| Compound | Case | Method | Remark | Result |
|---|---|---|---|---|
| two-atom system of uncharged Be and Ti in free space | lowest-energy state found, with respect to the isolated atoms | scalar-relativistic CCSD(T) | not checked against measurements | interaction energy (0.7 Å apart) 90.48 eV; interaction energy (0.8 Å apart) 54.72 eV; interaction energy (0.9 Å apart) 33.01 eV; interaction energy (1 Å apart) 20.28 eV; interaction energy (1.1 Å apart) 12.94 eV; interaction energy (1.2 Å apart) 8.718 eV |
| two-atom system of uncharged Cl and K in free space | lowest-energy state found, with respect to the isolated atoms | scalar-relativistic MP2 | not checked against measurements | interaction energy (0.45 Å apart) 1019.0 eV; interaction energy (0.5 Å apart) 769.7 eV; interaction energy (0.6 Å apart) 472.9 eV; interaction energy (0.7 Å apart) 312.8 eV; interaction energy (0.8 Å apart) 207.3 eV; interaction energy (0.9 Å apart) 134.8 eV |
| two-atom system of uncharged Rb and Lu in free space | lowest-energy state found, with respect to the isolated atoms | scalar-relativistic ωB97M-V | not checked against measurements | interaction energy (1.4 Å apart) 46.04 eV; interaction energy (1.5 Å apart) 32.55 eV; interaction energy (1.6 Å apart) 23.23 eV; interaction energy (1.8 Å apart) 12.19 eV; interaction energy (2 Å apart) 6.534 eV; interaction energy (2.2 Å apart) 3.563 eV |
| two-atom system of uncharged Mg and Cs in free space | lowest-energy state found, with respect to the isolated atoms | scalar-relativistic MP2 | not checked against measurements | interaction energy (0.5 Å apart) 1247.6 eV; interaction energy (0.6 Å apart) 745.1 eV; interaction energy (0.7 Å apart) 460.0 eV; interaction energy (0.8 Å apart) 287.1 eV; interaction energy (0.9 Å apart) 185.9 eV; interaction energy (1 Å apart) 125.9 eV |